When the (100) facet of H₄PdRb₂ (I4/mmm, no. 139) (9.0 Å film) is calculated with AM05, the electron affinity χ is 1.6 eV.

When Ga2Al2Te3Se3 (P1) is calculated with DFT (PBEsol), the ΔE_mix vs. Cc GaAlTe₃ and Cc GaAlSe₃ is 24.07 meV/atom.

When vanadium on the Ti site in Ag₂Li₂S₄Ti (I4̄2m, no. 121) (1 in 4) is calculated with hybrid DFT (HSE06), the computed largest energy gap near the Fermi level is 1.847 eV, the computed occupied-unoccupied gap is 1.847 eV, the total magnetization of the cell is 1 Bohr magnetons and the highest spin moment of any atom is 0.990 Bohr magnetons.

We ran DFT (r2SCAN) on C₂Co₂Cr₃FeY₂ (Fmmm, no. 69) (remark: not the ground state; doubtful) and found that its Debye temperature from elastic wave velocities is 423.1 K.